Calculated properties

Compound & Space group & System & Method & Remark & Maximum zone-center phonon frequency (no LO-TO splitting) [1/cm] \\
\hline
LiAgIn$_2$ & Fm-3m, No. 225 & - & GGA-PBEsol & without LO-TO splitting & 260 \\
L12 Ni$_3$Pd & - & - & rVV10 & without LO-TO splitting & 259 \\
ZrTiAg & I4mm, No. 107 & uniaxial [100] strain of -2% & PET-OMat-S (machine-learned potential) & without LO-TO splitting & 246 \\
Li2MgZn & Fm-3m & - & DFT-LDA & without LO-TO splitting & 373 \\
Ti$_8$Mo$_2$NiPt & I4/mmm, No. 139 & under biaxial strain of -0.75% in the (100) plane & GGA-PBEsol & without LO-TO splitting & 297 \\
Heusler Co$_2$FeSn & Fm-3m, No. 225 & - & SevenNet-0 (machine-learned potential) & without LO-TO splitting & 210 \\
SrPd$_2$SiAs & I4mm, No. 107 & - & PET-OMAD-S (machine-learned potential) & without LO-TO splitting & 314 \\
Ta$_4$Mo & R-3m, No. 166 & - & HISS & without LO-TO splitting & 236 \\